DFT results

alpha-quartz GeO2, Fe_i center, under the most favourable growth conditions for the dopant, Δμ_Fe = -0.33 eV relative to the elemental phase | r²SCAN with HSE06 band edges (remark: a lower state may be missing; not checked against measurements) | formation energy with Fermi level at valence band top (charge +2): -5.29 eV | formation energy with Fermi level at valence band top (charge +1): -1.30 eV | formation energy with Fermi level at valence band top (charge 0): 3.65 eV | formation energy with Fermi level at valence band top (charge -1): 7.97 eV | formation energy with Fermi level at valence band top (charge -2): 13.60 eV | formation energy with Fermi level in mid gap: 0.19 eV